## rhombohedral Na₄CdP₂(101̄1) surface [R3̄m], outermost layer Na, subsurface Na and P
r2SCAN+rVV10 results
surface energy: 0.3 J/m²

## tetragonal LuB₂C₂(101) surface [P4/mbm], outermost layer half a plane of Lu, subsurface BC
r2SCAN results
surface energy: 1.9 J/m²

## Au2HfIn [Fm-3m], (111) surface, ending in half a plane of In over Au
r2SCAN results
surface energy: 0.9 J/m²

## 4H hexagonal elemental silver(101̄0) surface, outermost layer Ag, subsurface 2 Ag
r2SCAN results
surface energy: 1.0 J/m²
observed: Ag (Fm-3m): mean surface energy = 1.086 J/m²

## triclinic BaCa₂Ge₃O₉(011̄) surface [P1̄], outermost layer 2 O, subsurface CaO
r2SCAN results
surface energy: 0.7 J/m²

## triclinic barium oxalate(1̄12) surface [P1̄], outermost layer 2 O (out of BaO₂), subsurface Ba (out of BaO₂) and O
r2SCAN results
surface energy: 0.5 J/m²

## hexagonal cesium nickel trichloride(112̄0) surface [P6₃/mmc], outermost layer Cl, subsurface CsNiCl
r2SCAN+U+rVV10 results
surface energy: 0.3 J/m²

## hexagonal delafossite YCuO₂(101̄1) surface, outermost layer half a plane of Y, subsurface O
r2SCAN results
surface energy: 1.2 J/m²